Calculated properties

At the r2SCAN+rVV10 level, CH4 on clean IrO2(110) (coverage 0.83 × 10¹⁴ cm⁻², molecular state) (remark: the thin slab distorts) shows a shortest C-Ir bond length between adsorbate and surface of 2.47 Å, a shortest H-Ir bond length between adsorbate and surface of 1.86 Å and a largest adsorption-induced change in C-H bond length of 0.055 Å. According to LAK + Landauer transport, Ag at a (11-22)[1-100] STGB in hcp Ru (substituted for Ru, areal solute concentration 1.06 atoms/nm²) (remark: the same calculation in r2SCAN missed its lab check on pure metals' clean boundaries; may not be converged) has a ΔγGB (specific resistance change from the clean GB) of 0.063 fΩ m², a specific resistance of 0.456 fΩ m², an electron reflection coefficient R (mean) of 43.5 % and a Landauer conductance per unit area of 0.9529 ×10¹⁵ S/m². According to RPBE//rev-vdW-DF2, the reaction SiH3CH3* → CH3* + SiH3* on Si-terminated TaSi2(10-12) precovered with 7.9 CH3 per nm² (simulation cell of 1.53 nm² in the surface plane) (remark: the surface itself rearranges; the layer rearranges into a higher form than its reference, and a lower one may exist; the layer has a lower arrangement that the search missed; the barrier may be too high, as the path starts above the reactants' lowest state; counts from the reactant's rearranged layer; the top may be too high, as its layer is in a higher form than the reactant's; further bonds break past the saddle) has a reverse barrier height, Eb,rev, from products at infinite separation on the surface of 1.72 eV. At the r2SCAN level, an O atom (bonded to 2 In and 1 Ga; 3.54 Å from the defect) at interstitial H (charge +1; as a hydroxyl; nearest metals Ga at 2.4 Å, Ga at 2.5 Å, Ga at 2.5 Å, Zn at 2.6 Å and In at 3.1 Å) in amorphous 1:3:2 indium-gallium-zinc oxide (remark: not checked against measurements; a learned potential made the glass; without the cell's charged background, about 0.2 eV higher per unit of positive charge; with the core hole its sign may differ) shows an initial-state O 1s core-level binding energy shift relative to the O average in the defect-free film of 0.46 eV and an O 1s binding energy shift in the initial-state approximation, relative to the same atom without the defect of 0.12 eV. According to dielectric-dependent range-separated hybrid r2SCAN, an adatom of N on free-standing monolayer 1T-ZrSe2 has a thermodynamically stable charge state with the Fermi level at mid-gap of 0.00 e, a largest stable q (signed) of 1 e and a stable charge state, min. of 0.00 e. At the harmonic transition-state theory on optB88-vdW//rev-vdW-DF2 level, the reaction Ti(N(CH3)2)3(Cp)* → Ti(cyclo[CCHCHCHCH])(N(CH3)2)3* + H* on Si-terminated C54-TiSi2(111) precovered with 17.6 Ti per nm² (1.82 nm² cell) (remark: the same calculation in rev-vdW-DF2 missed its lab check on clean surfaces' barriers; the program warned about an electronic state; may be too fast, as any rise to the separated fragments isn't counted) shows a log10 of the fraction of gas-phase collisions with the surface that lead to reaction at 300 °C of 0.0. According to optB88-vdW//rev-vdW-DF2, the dissociation of adsorbed Ta(CH3)2(NH2)Cl2 to adsorbed Ta(CH3)(NH2)Cl2 and CH3 on N-terminated ε-TaN(10-11) (remark: this method puts whole depositions too far uphill; a bond is so stretched that an adsorbate may be little more than its pieces) has a ΔEr (each adsorbed species calculated separately) of -0.83 eV. At the HSE06 on r2SCAN geometries level, a Zn atom (bonded to 3 O; to 4 O without the defect; 1.58 Å from the defect) at an O vacancy (charge 0; the missing O was bonded to 1 Ga and 2 Zn; nearest metals Zn at 1.6 Å, Zn at 1.6 Å, Ga at 1.6 Å, Zn at 3.3 Å and Zn at 3.4 Å) in amorphous gallium-zinc oxide (1:2 Ga:Zn) (remark: such values missed their lab check; a learned potential made the glass) shows a C_Q(⁶⁷Zn) of -15.8 MHz. At the CCSD(T) with measured sublimation enthalpies and rev-vdW-DF2's formation energy of the solid level, the reaction Ti(N(CH3)2)3Cp(g) + 1/2 Si2H6(g) → TiSi(s) + 3 CH3NCH2(g) + 5/2 C2H4(g) + 1/2 H2(g) shows a ΔH(298 K) of reaction of 3.57 eV. At the transition-state theory on HSE06-D3(BJ)//r2SCAN+rVV10 level, the ligand transfer F* + AlCl2(CH3) → Cl* + AlFCl(CH3), which hands Cl to a top Al atom (originally bonded to 2 O and 2 F) on am-Al2O3 with 7.2 F per nm² of surface (lateral cell area of 1.11 nm²) (remark: r2SCAN+rVV10 missed its lab check on barriers; a higher saddle may lie on the way; one patch of a glass that a learned potential made; the products lie above the transition state; the surface is metastable, as it has a lower form) shows a lg(k/s⁻¹) at 150 °C, reactant already adsorbed of 4.2, a lg(k/s⁻¹) at 250 °C, reactant already adsorbed of 5.8 and a lg(k/s⁻¹) at 350 °C, reactant already adsorbed of 6.8. According to binary-encounter-Bethe (BEB) theory on G0W0 levels//ωB97X-D3(BJ), gaseous SeMe(NCO) (name: (isocyanato)(methyl)selenium) (remark: not checked against measurements) has an electron-impact TICS at 10 eV of 0.246 Å², an electron-impact TICS at 12 eV of 0.722 Å², an electron-impact TICS at 15 eV of 1.82 Å², an electron-impact TICS at 20 eV of 4.29 Å², an electron-impact TICS at 30 eV of 7.99 Å² and an electron-impact TICS at 50 eV of 11.1 Å². At the rev-vdW-DF2 level, Ni(cyclo[CCHCHCHCH]) adsorbed on Al-terminated Ni2Al3(10-11) shows a net QTAIM charge on the adsorbate of -2.42 e, a change in work function due to adsorption of one adsorbate per 1.21 nm² of 0.02 eV and a highest harmonic wavenumber of the adsorbate of 3141 cm^-1. At the PBE0-D3(BJ)/SMD//B3LYP-D4 level, the TiF3-NHTi(OH)3 + H2O reaction (aq, Ti–N cleavage, cluster model of oxidized Ti nitride surface) (extra explicit H2O: 3, medium: pure water, reaction: hydrolysis) (remark: this method missed its lab check; the metal has fewer neighbors than in many solids, so may react far more easily than its film; the metal may hold too few waters; ωB97M-V's barriers on metals are below measured ones; forms with a further bridge, which can be much lower, were left out) shows a maximum Gibbs energy rise from the reactants or any minimum to a later transition state at 25 °C of 34.2 kJ/mol and a log10 of the pseudo-first-order Eyring rate constant per bond in s⁻¹ at 25 °C in pure water of 6.8. At the PBEsol on HSE06 geometries level, Ir on Al's site in wurtzite AlN (P63mc) (charge 0, spin 1, about C3v symmetry, nucleus: Al with 4 N at 1.88 to 1.91 Å, 2.96 Å from the atom with the most spin, mean of 3 alike) shows a quadrupole coupling constant CQ(²⁷Al) of -2.44 MHz and a site spin magnetisation (Voronoi-cell integration) of 0.003 electrons. According to RPBE//rev-vdW-DF2, SiHI2* on Si-terminated tetragonal WSi2(112) with O* preadsorbed at 12.9 nm⁻² (simulation cell of 1.24 nm² in the surface plane) (remark: the same calculation in rev-vdW-DF2 missed its lab check on clean surfaces; the surface itself rearranges; may include a further rebuilding of the surface) has a formation energy E_f with respect to gaseous HI, SiH4 and H2 of -0.77 eV. At the transition-state theory on RPBE with PBEsol's prefactor level, a lone Sn adatom on stepped Pd(111) at the B step (triangular microfacet) (remark: the same calculation in r2SCAN+rVV10 missed its lab check on barriers; the slab's magnetism may be an artefact) shows a hopping rate per path along the step edge, at its foot, at 25 °C of 600000 s⁻¹, a hopping rate per path along the step edge, at its foot, at 100 °C of 1.2e+07 s⁻¹, a hopping rate per path along the step edge, at its foot, at 250 °C of 3.7e+08 s⁻¹ and a hopping rate per path along the step edge, at its foot, at 400 °C of 2.5e+09 s⁻¹.